Simulation summary

cubic Cu$_{2}$ZrY in Fm$\bar{3}$m
functional: HSE06 hybrid DFT
remark: doubtful
softest optical mode frequency at q = 0 (negative if unstable): 83.25 cm⁻¹

monoclinic Bi$_{2}$Ni in C2/m, uniaxial strain ε = +2.4% along [001]
functional: r2SCAN meta-GGA
softest optical mode frequency at q = 0 (negative if unstable): 45.60 cm⁻¹

V4N3 in I4/mmm
functional: PET-OMat-S (machine-learned potential)
softest optical mode frequency at q = 0 (negative if unstable): 166.6 cm⁻¹

L12-ordered PtFe$_{3}$, ε$_{biax}$ = -1.5% in the (111) plane
functional: MACE-MPA-0 (machine-learned potential)
softest optical mode frequency at q = 0 (negative if unstable): 131.1 cm⁻¹

rhombohedral PtCoF$_{6}$ in R$\bar{3}$, +1.6% biaxial strain parallel to (10$\bar{1}$0), zero out-of-plane strain
functional: GGA-PBEsol
softest optical mode frequency at q = 0 (negative if unstable): 119.8 cm⁻¹

trigonal W$_{2}$InScO$_{8}$ in P$\bar{3}$m1, P = 6 GPa
functional: GGA-PBEsol
softest optical mode frequency at q = 0 (negative if unstable): -72.37 cm⁻¹
⟨ε$_{∞}$⟩: 4.123
directionally averaged long-wavelength refractive index: 2.030
birefringence Δn (n$_{e}$ − n$_{o}$): -0.128

tetragonal FeK$_{2}$GeTe$_{4}$ in I$\bar{4}$2m, uniaxially strained by +1% along [001], zero transverse strain
functional: GGA-PBEsol
softest optical mode frequency at q = 0 (negative if unstable): 43.75 cm⁻¹

ZrAgGa2 in P4/mmm, at 3 GPa
functional: GGA-PBEsol
softest optical mode frequency at q = 0 (negative if unstable): 100.3 cm⁻¹